{"formula": "(001) facet of SnF4", "case": "reaction Sn(NMe3)* + 4 F* → Sn vacancy + SnF4(NMe3)(g) at a top Sn atom (originally bonded to 6 F), in-plane supercell area: 1.65 nm2", "xc": "HSE06-D3(BJ)//r2SCAN+rVV10", "remark": "not checked against measurements", "desorption energy of the etching product [eV]": 4.19}
{"formula": "near-interface H-decorated C_Si defect in the polar-face SiO2/4H-SiC stack", "case": "depth 1.4 Å in the 4H-SiC, SiO2 on C-face (000-1), interface 2", "xc": "HISS", "remark": "one site in one model; includes a wider rearrangement of the stack; its depth differs with its charge; the same calculation in HSE06 missed its lab check", "+3/+1 trap level above the valence band edge of 4H-SiC [eV]": 0.57}
{"formula": "W45Si30C25 (amorphous)", "case": "quenched from the melt, no thermal motion", "xc": "r2SCAN + Kubo-Greenwood on PBEsol geometries", "remark": "this method missed its lab check on glasses; some light atoms bonded to each other; not fully relaxed; a learned potential made the glass", "zero-temperature resistivity [uOhm cm]": 234}
{"formula": "insertion reaction VCl4 + SiF2 → V(SiClF2)Cl3 in the gas phase", "xc": "ωB97X-D3(BJ)", "reaction entropy ΔSr (298 K, 1 bar) [J/(mol K)]": -148.6, "reaction zero-point energy change ΔE_ZPE [kJ/mol]": 6.5}
{"formula": "HZO", "sg": "Pc", "case": "complex formed by a Ta dopant on a Hf site and the O vacancy, polar orthorhombic phase, Hf and Zr in alternate (001) planes, charge +3, on the O site with 2 Hf at 2.13 to 2.25 Å and 2 Zr at 2.13 to 2.26 Å, atom: O with 1 Ta at 1.90 Å, 1 Hf at 2.28 Å and 1 Zr at 2.28 Å, 1.9 Å from the defect", "xc": "r2SCAN ΔSCF", "remark": "such values missed their lab check", "O 1s core-level shift relative to the same site in the perfect crystal [eV]": 1.06, "O 1s XPS chemical shift vs. the mean of all oxygen sites in the defect-free crystal [eV]": 0.84, "O 1s initial-state CLS vs. the equivalent site in defect-free bulk [eV]": 1.21, "screening contribution to the O 1s binding-energy shift with respect to the corresponding site in the pristine crystal [eV]": -0.15}
{"formula": "bare, unpassivated (-111) surface of the monoclinic polymorph of HfO2", "case": "Cl atom (in Cl3Si; bonded to Si, and to Hf of the surface) of the adsorbed product of the step SiCl4 → SiCl3* + Cl*, areal coverage of 0.76 per square nanometer", "xc": "PBEsol ΔSCF on r2SCAN+rVV10 geometries", "remark": "its lab check passed, but had no case like this; the product may have lower forms", "BE(Cl 2p3/2) relative to E_vac of the surface prior to adsorption (single-line experimental calibration) [eV]": 205.57}
{"formula": "the reaction Ni(EtCp)2(g) + SiH3CH3(g) → NiSi(s) + 2 cyclo[C(CHCH3)CHCHCHCH](g) + 1/2 C2H4(g) + 3 H2(g)", "xc": "ωB97M(2) with measured sublimation enthalpies and rev-vdW-DF2's formation energy of the solid", "remark": "the same calculation in ωB97M-V missed its lab check", "enthalpy change of the reaction at 298 K [eV]": 2.19}
{"formula": "substrate-free HfO2 film with a thickness of 6 cation layers, cut parallel to the (100) plane of the polar Pca21 crystal", "case": "c-polar, 1×2 surface cell (51 Å²), clean faces, 1 Nb_Hf + 1 N_O, both at the outermost cation layer", "xc": "r2SCAN+rVV10", "remark": "not checked against measurements; the doped film is only metastable", "mean Δ bond vector, doped vs undoped, in cation layer 1 from the dopant-side face [Å]": 0.10, "mean Δ bond vector, doped vs undoped, in cation layer 2 from the dopant-side face [Å]": 0.07, "mean Δ bond vector, doped vs undoped, in cation layer 3 from the dopant-side face [Å]": 0.02, "mean Δ bond vector, doped vs undoped, in cation layer 4 from the dopant-side face [Å]": 0.01, "mean Δ bond vector, doped vs undoped, in cation layer 5 from the dopant-side face [Å]": 0.01, "mean Δ bond vector, doped vs undoped, in cation layer 6 from the dopant-side face [Å]": 0.00}
{"formula": "Ti(NH2)3-NHTi(NH2)3 (solvent: water)", "case": "pre-attack state, target bond denoted by the dash", "xc": "ωB97M-V/SMD//B3LYP-D4", "Wiberg bond index (WBI) for the Ti-N bond to the departing group": 1.61, "IAO partial charge of the central Ti [e]": 1.23, "charge of the departing N atom in the intrinsic atomic orbital basis [e]": -0.86, "highest occupied molecular orbital (HOMO) energy [eV]": -8.664, "ε_LUMO (orbital may be diffuse) [eV]": 0.564}
{"formula": "dititanium nitride", "sg": "P4_2/mnm", "case": "Bi impurity, chemical potentials bounded by the elemental phases or spontaneous vacancy formation, competing compounds not considered", "xc": "PBEsol on r2SCAN geometries", "remark": "the same calculation in r2SCAN missed its lab check; this route is in doubt", "activation energy for Ti-vacancy-mediated diffusion at equilibrium under Ti-rich conditions, referenced to the most stable site [eV]": 4.34, "equilibrium activation energy Q for diffusion via Ti vacancies in the N-rich limit, measured from its lowest-energy site [eV]": 2.14}
{"formula": "amorphous In-Ga-Zn oxide (In:Ga:Zn = 1:1:2)", "case": "O atom (bonded to 1 Ga and 2 Zn; 2.89 Å from the defect) at an O vacancy (charge +2; the missing O was bonded to 2 Ga and 1 Zn; nearest metals Zn at 2.6 Å, Ga at 2.9 Å, Ga at 3.0 Å, Zn at 3.1 Å and Zn at 3.2 Å)", "xc": "r²SCAN", "remark": "such values missed their lab check; a learned potential made the glass; includes a lasting rearrangement of the glass; the sign means little, as η is near 1", "nuclear quadrupole coupling constant C_Q of ¹⁷O [MHz]": 5.27, "electric field gradient asymmetry parameter": 0.91}
{"formula": "Ge(100)-(2×1):H with one H on each dimer atom", "case": "etch step (*Ge)2(*GeH)GeCl + Cl(g) → (*Ge)2GeCl2 + *GeH• (Cl• breaking the Ge-Ge dimer bond), in-plane supercell area: 1.28 nm2", "xc": "rev-vdW-DF2//r2SCAN+rVV10", "remark": "r2SCAN+rVV10 missed its lab check on barriers; a barrierless path may exist; a lower path may exist; its electronic state is in doubt; semilocal DFT tends to lower or remove radicals' barriers; the etchant has already bound at the start; the saddle may be that of another motion", "barrier height above an intermediate [eV]": 0.14, "overall barrier (largest rise from any state to a later one) [eV]": 0.14}
{"formula": "Ge(OH)2F-GeH3 + HF reaction in water (Ge-Ge cleavage, Ge cluster model)", "case": "3 additional explicit H₂O, etchant at 1 mol L⁻¹, associative reaction path", "xc": "PBE0-D3(BJ)/SMD//B3LYP-D4", "remark": "this method missed its lab check", "complexation free energy at 25 °C (reactant complex minus separated reactants) [kJ/mol]": 16.9, "free energy of TS1 with respect to the isolated reactants at 25 °C (Ge–F formation with 2 H transfers) [kJ/mol]": 53.2, "relative Gibbs energy of intermediate 1 (adduct, 25 °C, separated reactants = 0) [kJ/mol]": 22.2, "free-energy change at 25 °C on going from the separated reactants to the second transition state (in which Ge–Ge breaks and H is transferred) [kJ/mol]": 170.7, "G_rel of intermediate 2 after bond scission and attachment of a new group to the center (25 °C, reference: separated reactants) [kJ/mol]": 160.7, "Gibbs free energy of the product complex relative to the separated reactants at 25 °C [kJ/mol]": 33.8}
{"formula": "SiC", "sg": "F-43m", "case": "Si on C's site at the Si core of the 90° Shockley partial, Burgers vector 1/6⟨112⟩, line along ⟨110⟩, glide plane (111), core structure: glide set, with the double-period reconstruction, one defect per 12.3 Å of line", "xc": "dielectric-dependent r2SCAN hybrid on r2SCAN geometries", "remark": "the same calculation in r2SCAN missed its lab check in Si", "binding energy to the dislocation in charge state 0 (positive = attractive) [eV]": 2.40}
{"formula": "bare Cu(100) substrate", "case": "ordered monolayer of the phosphonic acid C6H2F5O3P (R-PO(OH)2 → RPO3H* + ½ H2, R = pentafluorophenyl), packing density 3.94 molecules/nm², 2 per supercell", "xc": "rev-vdW-DF2", "average number of bonds anchoring the adsorbate to the surface [per molecule]": 4, "average O(molecule)–Cu(surface) bond distance [Å]": 2.21}
{"formula": "W(C6H6)2(g) + 6 HCHO(g) → W(s) + 6 C2H2(g) + 6 CO(g) + 6 H2(g)", "xc": "optB88-vdW//rev-vdW-DF2", "remark": "this method missed its lab check, putting depositions too far uphill", "reaction energy without zero-point or thermal corrections [eV]": 13.63, "ΔG_rxn (200 °C, each gas at 1 bar) [eV]": 4.26, "ΔG_rxn (300 °C, each gas at 1 bar) [eV]": 2.63, "ΔG_rxn (400 °C, each gas at 1 bar) [eV]": 0.98}